Calculated properties

crystal	space group	system	functional	remark	result
wurtzite ZnTe	P6_3mc	neutral missing tellurium atom (v_Te), Te-rich	r²SCAN+rVV10	-	formation energy of the unrelaxed defect 4.42 eV; variation of the total magnetic moment 0.0 μ_B
hexagonal GaN	-	fluorine at an interstitial site next to zinc at the gallium position (F_i–Zn_Ga)	DFT-HSE06	Zn_Ga–F_i(+1) can rearrange into a lower defect; Zn_Ga–F_i can rearrange into a lower defect	(+1/0) CTL above the VBM 0.03 eV; donor ionization energy (+1/0) 3.17 eV
ordered Hg0.5Cd0.5S	P-4m2	neutral missing sulfur atom (v_S), S-rich	r²SCAN+rVV10	-	formation energy of the unrelaxed defect 2.71 eV; variation of the total magnetic moment 0.0 μ_B
LuxBi1−xVO4 (x = 0.25)	I4_1/amd	random alloy	DFT-r2SCAN	-	ΔH_mix 4.4 meV/atom; alloy interaction parameter 0.141 eV per shared site; density 6.27 g/cm^3; excess volume over the linear Vegard interpolation between end members 0.0 %
SrPO3F	P2_1/c	(102) slab, terminated by F (out of SrPO2F) over SrPO2 (out of SrPO2F) and O	DFT-r2SCAN	-	surface energy σ 0.45 J m⁻²
monoclinic HfO2	P21/c	Lu on Hf's site next to N on O's site	PBE0	-	E_bind for Lu_Hf′ + N_O′ -> (Lu_Hf–N_O)′′ (energy cost of separating the pair) -0.40 eV
SrCaSn	Pnma	interstitial Sn	r²SCAN with HSE06 band edges	-	zero-phonon line for hole capture in charge state 0 0.40 eV; Franck–Condon shift for hole capture at charge 0 0.12 eV; emission peak energy for radiative hole capture in charge state 0 0.28 eV; photoluminescence linewidth at 300 K for recombination of a valence-band hole with the defect in charge state 0 0.18 eV
C15 YIr2	Fd-3m	(100) surface, ending in half a plane of Y over 2 Ir	DFT-r2SCAN	-	surface energy σ 2.11 J m⁻²